Calculations on a surface Hf atom (bonded to 5 O, and to N of the adsorbate; 1.1 Å below the adsorbate-free surface's top heavy atom) beside the adsorbed product of the step Hf(NMe2)3* → Hf(NMe2)2* + NMe2* (earlier: Hf(NMe2)4 dissociates at its bond to NMe2) on clean m-HfO₂(-111) (coverage 0.76 per nm²) with r²SCAN ΔSCF on r²SCAN+rVV10 geometries (remark: its lab check passed, but had no case like this; its calibration, in a metal, may not carry over; the product may have lower forms; less sure for a transition metal in a compound) yield a Hf 4f7/2 core ionization energy (relative to the vacuum level of the surface with no adsorbate, calibrated using one experimental peak) of 21.54 eV.